First-principles data

Formula & Symmetry & System & Functional & Remark & EA [eV] & measured \\
\hline
Na3AsS4 & P-421c & (001) surface, 10.8 Å film & rev-vdW-DF2 & - & 4.39 & - \\
CdSe & - & slab cut parallel to the (10$\bar{1}$0) plane, about 15 Å thick, with S for the outermost Se & GGA-PBEsol & - & 4.73 & - \\
AlNaGe(100) surface & No. 129 & 8.4 Å film & MS2 & - & 3.21 & - \\
beta-NaS(11$\bar{2}$0) surface & - & 11.2 Å film & GGA-PBEsol & - & 2.92 & - \\
ZnMg$_{2}$O$_{3}$(001) surface & No. 71 & 9.1 Å film & GGA-PBE & - & 3.03 & - \\
Al$_{2}$In$_{2}$BAs$_{5}$(010) surface & No. 8 & 7.9 Å film & PBEsol+D3(BJ) & - & 4.34 & - \\
K$_{2}$RbCl$_{3}$ (110) surface & I4/mmm & t$_{film}$ = 12.7 Å & PBE+D3 & - & 1.17 & - \\
rutile TiO$_{2}$(110) surface & - & 6.5 Å film & GGA-PBEsol & - & 5.17 & TiO2 (rutile, P42/mnm): electron affinity = 3.9 eV (approximate) \\
Ge2STe & Cm & (010) surface, 4.0 Å film & GGA-PBEsol & - & 4.01 & - \\
Sn$_{3}$GeSSe$_{7}$ & No. 6 & 2D sheet, 2 layers & PBE+D3(BJ) & doubtful & 5.52 & - \\
ZnSnAsSb & R3m & (11-20) surface, 10.6 Å film & rev-vdW-DF2 & - & 4.54 & - \\
SnGe2Te3 & Cm & (010) surface, 8.6 Å film & HSE06@PBE & - & 3.92 & - \\